Calculated properties

Calculations on a Va_Hf center in HfZrO₄ (space group No. 7) (spin magnetic moments of 1 and 0 μB in charge states -3 and -4, respectively) with HISS (remark: one charge is never the lowest (negative U); the host also self-traps holes; from an extrapolated curve; such barriers missed their lab check, and real ones can be far lower) yield a classical hole capture barrier at charge -4 from the configuration coordinate diagram of 0.06 eV.